{"formula": "VNb3TaN5", "sg": "P3m1", "case": "Va_N^{0} defect (site 4 of 5), 40-atom cell, from the pure elements", "xc": "r²SCAN", "formation energy [eV]": 4.82}
{"formula": "AlCo2Hf", "sg": "Fm-3m", "case": "Va_Hf^{0} defect, 32-atom cell, from the pure elements", "xc": "r2SCAN+rVV10", "formation energy [eV]": 5.41}
{"formula": "Ga3In5P6As2", "sg": "Pm", "case": "Va_P^{0} defect (site 1 of 6), 32-atom cell, from the pure elements", "xc": "MACE-MPA-0 (machine-learned potential)", "formation energy [eV]": 1.66}
{"formula": "MgCaF4", "sg": "C2/c", "case": "Cu_i^{0} defect, 24-atom cell, from the pure elements", "xc": "HSE06", "remark": "doubtful: it includes the strain energy of another functional's geometry", "formation energy [eV]": 5.16}
{"formula": "η2-CuAl", "case": "Va_Cu^{0} defect (site 2 of 3), 30-atom cell, Al-rich", "xc": "PET-MAD-S 1.6 (machine-learned potential)", "formation energy [eV]": 0.65}
{"formula": "Cu3BaS3", "sg": "R-3", "case": "Va_S^{0} defect, 28-atom cell, from the pure elements", "xc": "r²SCAN", "formation energy [eV]": 1.73}
{"formula": "Zn2CoLa6", "sg": "P-62m", "case": "Co_i^{0} defect, 27-atom cell, from the pure elements", "xc": "MACE-MPA-0 (machine-learned potential)", "formation energy [eV]": 0.01}
{"formula": "AlZn8Pt6", "sg": "R-3", "case": "H_i^{0} defect, 30-atom cell, from the pure elements", "xc": "PET-OMat-S (machine-learned potential)", "formation energy [eV]": 0.21}
{"formula": "KAs4O6Br", "sg": "P6/mmm", "case": "K_i^{0} defect, 36-atom cell, from the pure elements", "xc": "HSE06", "remark": "doubtful: it includes the strain energy of another functional's geometry", "formation energy [eV]": 1.67}
{"formula": "Sn2Ni8Sb", "sg": "Immm", "case": "Va_Sn^{0} defect, 33-atom cell, from the pure elements", "xc": "r²SCAN", "formation energy [eV]": 3.20}
{"formula": "Au3SrGe", "sg": "C2/m", "case": "Au_Ge^{0} defect, 30-atom cell, from the pure elements", "xc": "vdW-DF3-opt2", "remark": "doubtful: it includes the strain energy of another functional's geometry", "formation energy [eV]": 0.46}
{"formula": "Cu3AsTe4", "sg": "I-42m", "case": "C_i^{0} defect, 32-atom cell, from the pure elements", "xc": "r²SCAN", "formation energy [eV]": 3.39}
{"formula": "Bi2FeZr3Sc3", "sg": "P-62m", "case": "Va_Sc^{0} defect, 27-atom cell, from the pure elements", "xc": "HSE06", "remark": "doubtful: it includes the strain energy of another functional's geometry", "formation energy [eV]": 1.31}
{"formula": "Sn4Ni3Pt2", "sg": "P3m1", "case": "Sn_Pt^{0} defect (8-fold site), 36-atom cell, from the pure elements", "xc": "PET-OMat-S (machine-learned potential)", "formation energy [eV]": 1.57}
{"formula": "Co2Sc2Si", "sg": "C2/m", "case": "Va_Co^{0} defect, 35-atom cell, from the pure elements", "xc": "N12", "remark": "doubtful: it includes the strain energy of another functional's geometry", "formation energy [eV]": 1.85}
{"formula": "LaRuNiGa2", "sg": "P4/nmm", "case": "neutral Ru-on-Ga antisite (5-fold site), 30-atom cell, from the pure elements", "xc": "r²SCAN", "formation energy [eV]": 1.70}
{"formula": "Al4Ga3MgCa2", "sg": "P-4m2", "case": "Mg_Ca^{0} defect, 30-atom cell, from the pure elements", "xc": "r²SCAN", "formation energy [eV]": 1.96}
{"formula": "AlZn2Ba", "sg": "R-3m", "case": "Va_Al^{0} defect, 32-atom cell, from the pure elements", "xc": "r2SCAN+rVV10+SOC", "remark": "doubtful: it includes the strain energy of another functional's geometry", "formation energy [eV]": 1.20}
{"formula": "Al3IrHf2", "sg": "R-3m", "case": "Hf_Al^{0} defect, 24-atom cell, from the pure elements", "xc": "HSE06", "remark": "doubtful: it includes the strain energy of another functional's geometry", "formation energy [eV]": 1.61}
{"formula": "Cr3N", "sg": "P312", "case": "He_i^{0} defect, 24-atom cell, N-rich", "xc": "MS1", "remark": "doubtful: it includes the strain energy of another functional's geometry", "formation energy [eV]": 2.76}
{"formula": "W5Ta7", "sg": "Cmmm", "case": "Ta_W^{0} defect (next to 8 Ta), 24-atom cell, W-rich", "xc": "PBEsol", "formation energy [eV]": 0.42}
{"formula": "Cu3Pt2", "sg": "Pm", "case": "Va_Pt^{0} defect (site 1 of 4), 30-atom cell, Cu-rich", "xc": "BEEF-vdW", "remark": "doubtful: it includes the strain energy of another functional's geometry", "formation energy [eV]": 0.75}
{"formula": "Ta2WTi2C5", "sg": "R-3m", "case": "Va_Ti^{0} defect, 40-atom cell, from the pure elements", "xc": "r2SCAN+SOC", "formation energy [eV]": 5.77}
{"formula": "AlGaPSb", "sg": "Pm", "case": "Va_P^{0} defect (site 2 of 3), 24-atom cell, from the pure elements", "xc": "BLYP", "remark": "doubtful: it includes the strain energy of another functional's geometry", "formation energy [eV]": 3.02}
{"formula": "CrY3Mg2S8", "sg": "R-3m", "case": "H_i^{0} defect, 28-atom cell, from the pure elements", "xc": "PBEsol", "formation energy [eV]": 0.72}
{"formula": "Ga5Cu6Sc3", "sg": "C2/m", "case": "Va_Ga^{0} defect (5-fold site), 28-atom cell, from the pure elements", "xc": "PET-OMAD-S (machine-learned potential)", "formation energy [eV]": 2.01}
{"formula": "Mo3TiS6Se2", "sg": "Pmm2", "case": "Va_Se^{0} defect, 48-atom cell, from the pure elements", "xc": "r2SCAN+D3(BJ)", "formation energy [eV]": 3.03}
{"formula": "zinc telluride", "sg": "P-3m1", "case": "Zn_Te^{0} defect, 36-atom cell, Zn-rich", "xc": "vdW-DF3-opt2", "remark": "doubtful: it includes the strain energy of another functional's geometry", "formation energy [eV]": 2.04}
{"formula": "AlCoTi", "sg": "Cmcm", "case": "Ti_Al^{0} defect, 36-atom cell, from the pure elements", "xc": "SevenNet-0 (machine-learned potential)", "formation energy [eV]": 0.84}
{"formula": "Bi4Sr10O3", "sg": "I4/mmm", "case": "Va_Sr^{0} defect (site 2 of 4), 34-atom cell, from the pure elements", "xc": "HSE06", "remark": "doubtful: it includes the strain energy of another functional's geometry", "formation energy [eV]": -1.08}
{"formula": "W3VN4", "sg": "Pmm2", "case": "Va_N^{0} defect (next to 2 V and 4 W), 32-atom cell, from the pure elements", "xc": "PBEsol", "formation energy [eV]": 1.21}
{"formula": "AlGaPdRu", "sg": "Pmmm", "case": "Ru_Pd^{0} defect, 32-atom cell, from the pure elements", "xc": "r2SCAN+rVV10", "formation energy [eV]": 0.10}